DFT results

Q: What does r2SCAN on PBEsol geometries give for Au randomly substituted for Al in Au-Al compound AuAl (P2_1/m, monoclinic) (c = 6.0/100 per lattice site, or 12% relative to Al sites only) (remark: the perfect host distorts too; a cell changed shape, which a film might not allow)?
A: The approximate Al share of the projected DOS at the Fermi level is 21 % and the approximate Au share of the projected DOS at the Fermi level is 79 %.

Q: What does r2SCAN on PBEsol geometries give for carbon atoms inserted at random interstitial positions in Mo (Im-3m, cubic) (N_defects/N_sites = 12.0/100)?
A: The approximate Mo share of the projected DOS at the Fermi level is 99 % and the approximate C share of the projected DOS at the Fermi level is 1 %.

Q: What does r2SCAN on PBEsol geometries give for randomly located zirconium vacancy defects (V_Zr) in Al-Zr compound Al3Zr (I4/mmm, tetragonal) (Strukturbericht D023, 5.8 defects/100 lattice sites = 23% of Zr sites)?
A: The approximate Zr share of the projected DOS at the Fermi level is 63 % and the approximate Al share of the projected DOS at the Fermi level is 37 %.

Q: What does r2SCAN on PBEsol geometries give for randomly located silicon vacancy defects (V_Si) in Pt2Si (platinum silicide) (I4/mmm, tetragonal) (c = 6.1/100 per lattice site, or 18% relative to Si sites only) (remark: even the perfect host changes shape in PBEsol, so it may not keep this structure)?
A: The approximate Si share of the projected DOS at the Fermi level is 5 % and the approximate Pt share of the projected DOS at the Fermi level is 95 %.